| crystal | symmetry | case | method | remark | result |
|---|---|---|---|---|---|
| cubic TiN | Fm-3m, No. 225 | close-packed A-type step (square microfacet) on the Ti-terminated (111) surface, unreconstructed single-height step, (113) vicinal with 4.3 Å terraces, PBEsol 2nd-most-stable edge at midpoint μ, minimum coordination 3 at Ti, surplus of 0.33 N atoms per period over bulk plus terraces | LDA on rescaled PBEsol geometries | the same calculation in r2SCAN+rVV10 missed its lab check; the unreconstructed terrace may be unstable against steps | E_step per period (μ halfway between the pure-element limits) -406 meV; ledge energy per unit length at the centre of the chemical potential window set by the pure elements -137.4 meV/Å; ledge energy per edge period in equilibrium with a pure titanium reservoir 320 meV; ledge energy per edge period in equilibrium with a pure nitrogen reservoir -1132 meV |
| Ir | Fm-3m | step along [1-12] on the (110) surface, unreconstructed, one layer high, from the vicinal (7 5 -1) surface with terraces 6.6 Å wide | LDA on rescaled PBEsol geometries | the same calculation in r2SCAN+rVV10 missed its lab check | formation energy per step-edge period 273 meV; formation energy per unit length of step edge 58.2 meV/Å |
| W | Im-3m | step along [01-1] (that of faces tilted towards (111)) on the (211) surface, unreconstructed, one layer high, from the vicinal (533) surface with terraces 14.6 Å wide | r2SCAN+rVV10 on rescaled PBEsol geometries | this method missed its lab check; not converged with the slab's thickness or the k-mesh; run without spin, though a magnetic state lies lower; depends on the convention for the terraces' area, here their perpendicular projection | formation energy per step-edge period 438 meV; formation energy per unit length of step edge 97.8 meV/Å |